With DFT (PBEsol), we obtain for CdNaAs(0 0 1) [No. 62] (16.0-Å-thick slab) a work function of 3.30 eV.
With r2SCAN meta-GGA, we obtain for a neutral missing Mo atom in MoMg3O6 [No. 146] (pure-element reservoirs, 70-atom supercell) a formation energy of 15.91 eV.